1. KNbO3 [Amm2], Ca substituting for K, 1 in 6: MACE-MPA-0 (machine-learned potential) ΔE_sub -2.2 eV
2. HgO [P3221], Ti substituting for Hg, 1 in 12: rVV10 ΔE_sub -6.3 eV
3. Mo4GaTe4S4 [I-4m2], Cl substituting for S, 1 in 8: r2SCAN meta-GGA (remark: doubtful: it includes the strain energy of another functional's geometry) ΔE_sub 0.0 eV
4. Y2FePt3Ge4 [P-4m2], iridium on the platinum site (4-fold site), 1 in 12: r2SCAN meta-GGA ΔE_sub 0.2 eV
5. NiAs-type AlAs, selenium on the aluminum site, 1 in 18: r2SCAN meta-GGA (remark: doubtful) ΔE_sub 2.1 eV
6. Ti2InN [P63/mmc], Sn substituting for Ti, 1 in 16: r2SCAN meta-GGA ΔE_sub 4.6 eV
7. LaAuIn5 [P4/mmm], Pb substituting for In (12-fold site), 1 in 20: SevenNet-l3i5 (machine-learned potential) ΔE_sub 0.2 eV
8. CdHgSeTe [P-4m2], iodine on the tellurium site (next to 4 Hg), 1 in 8: AM05 (remark: doubtful: it includes the strain energy of another functional's geometry) ΔE_sub 0.1 eV